Computed values

compound  symmetry  method  result
Al2CuF2O7Si2  Pnma  DFT (r2SCAN)  net magnetic moment μ 0.00 μB per atom
Cr3V4W  Pmmm  DFT (r2SCAN)  maximum ρλ over the transport axes 10.9 ×10⁻¹⁶ Ω m²; transport spin polarisation -11 %
K6P6O18·3H2O  P21/m  DFT (r2SCAN)  mean K Bader volume 19.6 Å^3; mean H Bader volume 2.0 Å^3; mean P Bader volume 3.0 Å^3; mean O Bader volume 17.4 Å^3
KMo2O2F9  P2/c  r2SCAN+rVV10  enthalpy of formation -2.78 eV per atom
BaSb2  P21/m  r2SCAN+rVV10  Ba-site Vzz 3.40 ×10²¹ V/m²; quadrupole asymmetry parameter for barium 0.32; magnitude of the Ba quadrupole coupling constant 19.4 MHz; maximum barium nuclear quadrupole resonance (NQR) frequency 9.87 MHz
Ge6IrPtS2  P-1  DFT (r2SCAN)  45 component of the elastic stiffness tensor in Voigt notation -1.9 GPa; 46 component of the elastic stiffness tensor in Voigt notation -3.3 GPa; 56 component of the elastic stiffness tensor in Voigt notation 8.7 GPa
F5SiTl  Imm2  hybrid DFT (HSE06)  calculated band gap 6.53 eV
Sr2B2O5  Immm  r2SCAN shifted to the HSE06 gap  long-wavelength limit of the optical refractive index n∞ 1.57; electronic contribution to the dielectric constant 2.48; refractive index at 589 nm 1.59; Δn (long-wavelength limit) 0.063; optical birefringence at 589 nm 0.066; Abbe coefficient 60
La2Nb2O5Se2  I4/mmm  DFT (r2SCAN)  Nb magnetic moment 0.30 μB
Ti9Nb4Al11  Cmmm  DFT (r2SCAN)  mean atoms-in-molecules (AIM) charge on Ti 0.79 e; mean atoms-in-molecules (AIM) charge on Nb -0.20 e; mean atoms-in-molecules (AIM) charge on Al -0.57 e
Sr3Pt2Ge4  C2/m  DFT (r2SCAN)  avg. Im ε_inter for λ from 800 to 2500 nm 18
Fe2Mn  C2/m  DFT (r2SCAN)  3d-projected electron count per Mn site in the occupied bands 5.7; manganese 3d band centre (filled states only, Fermi level at zero) -2.78 eV; 3d-projected electron count per Fe site in the occupied bands 6.8; iron 3d band centre (filled states only, Fermi level at zero) -2.65 eV
At6GdSb  C2  r2SCAN+rVV10  abs(m_spin) on Gd (SOC) 7.00 μB; total ms (with SOC) 6.99 μB per formula unit
F13V6  P-1  r2SCAN+U  VBM offset between the two spin channels 0.24 eV; conduction band edge splitting ΔEc between spin channels 2.85 eV
cubic Laves phase Co2Nb  -  DFT (r2SCAN)  real part of the dielectric function at 633 nm -1.3; Im(ε) at 633 nm 28
BiSbSc2  P63/mmc  r2SCAN+rVV10  ε2^inter(0.5 eV) 9.3; ε2^inter(0.75 eV) 9.8; ε2^inter(1 eV) 13; ε2^inter(1.25 eV) 16; ε2^inter(1.5 eV) 16; ε2^inter(2 eV) 16